Calculated properties

C5H4 (P1) by diffusion Monte Carlo on cohesion (with LDA's fixed nodes) => E_coh (DMC) 5.38 eV atom⁻¹
MnGeO4 (I4_1md) by r²SCAN+U => calculated minimum direct band gap 1.54 eV
Sn3Se5 (R-3m) by r²SCAN+rVV10 => theoretical density 5.97 g/cm^3, energy above the convex hull of competing phases 24 meV per atom, energy of cohesion 3.42 eV atom⁻¹, total DOS at the Fermi energy 0.25 per eV per atom
SrBi2SiO6 (P2_1/c) by DFT (r2SCAN) => total magnetic moment per atom 0.00 Bohr magnetons per atom
ZnBeSi2N4 (I-4) by DFT (r2SCAN) => theoretical density 4.18 g/cm^3, energy above the convex hull of competing phases 51 meV per atom, energy of cohesion 5.35 eV atom⁻¹
Li4SnTe4 (Cmcm) by HSEsol => volume per atom 28.8 Å³/atom
CrSeI (P-3m1) by r²SCAN+rVV10 (remark: the magnetic order is undecided) => total magnetic moment per atom 1.00 Bohr magnetons per atom
NaLiLu2(NO3)8 (P1) by hybrid DFT (HSE06) => calculated minimum direct band gap 5.41 eV, theoretical density 2.29 g/cm^3
Nb3Mo2C (P4_132) by DFT (r2SCAN) => theoretical density 8.72 g/cm^3, energy above the convex hull of competing phases 265 meV per atom, energy of cohesion 6.45 eV atom⁻¹, total DOS at the Fermi energy 0.82 per eV per atom
BaLaCuF7 (P1) by DFT (r2SCAN) (remark: the magnetic order is undecided) => total magnetic moment per atom 0.00 Bohr magnetons per atom
Li2Ti3VN6 (C2/m) by DFT (PBEsol) => formation enthalpy -1.39 eV atom⁻¹
CuZrSbO5 (Cc) by r²SCAN+rVV10 => volume per atom 11.5 Å³/atom